Simulation summary

When a two-dimensional crystal of GeSc₂Se₂Te₂ is calculated with PBE (remark: doubtful), the ionization energy is 5.75 eV.
We ran HSEsol on Li3BiO4 (Pmn21) and found that its calculated E_g^dir is 2.762 eV.
We ran PBEsol on CdMnTe₂ (#8) (+3% strain along [100], no Poisson relaxation) and found that its largest atomic spin magnetic moment is 4.050 Bohr magnetons and its applied uniaxial stress (σ > 0 for tension) is 1.755 GPa.
We ran PBEsol on bixbyite In₂O₃ (#206) (remark: doubtful: two programs disagree under PBEsol) and found that its hole effective mass (harmonic mean over directions) is 6.832 m₀.